{"formula": "ScIr2In", "sg": "Fm-3m", "xc": "PBEsol", "net moment [μB per atom]": 0.00}
{"formula": "Ca5P8", "sg": "C2/m", "xc": "r2SCAN+rVV10", "net moment [μB per atom]": 0.00}
{"formula": "Si2OBr2", "sg": "C2/m", "xc": "r2SCAN+D4", "net moment [μB per atom]": 0.00}
{"formula": "Ti6Ru5Cu4", "sg": "I4/mmm", "xc": "r2SCAN", "net moment [μB per atom]": 0.00}
{"formula": "Sr2OI2", "sg": "Ibam", "xc": "r2SCAN+rVV10", "net moment [μB per atom]": 0.00}
{"formula": "Li3NiMnO5", "sg": "C2", "xc": "r2SCAN+U", "net moment [μB per atom]": 0.00}
{"formula": "CoAlV2O8", "sg": "P2", "xc": "r2SCAN", "net moment [μB per atom]": 0.00}
{"formula": "KCdSb", "sg": "P6_3/mmc", "xc": "r2SCAN+rVV10", "net moment [μB per atom]": 0.00}